Computed values

[PBEsol on HSE06 geometries] h-BN, nearest-neighbor O_N–v_B pair, at the measured lattice, charge -1, spin 1/2, about C2v symmetry, nucleus: B with 3 N at 1.44 to 1.46 Å, 3.8 Å from the atom with the most spin, mean of 2 alike: ¹¹B Fermi contact term A_iso = 5.85 MHz, ¹¹B anisotropic hyperfine constant b (A∥ = a + 2b) = 0.76 MHz, ¹¹B quadrupolar coupling constant CQ = 3.41 MHz, net spin within the atom's Voronoi cell = 0.004 electrons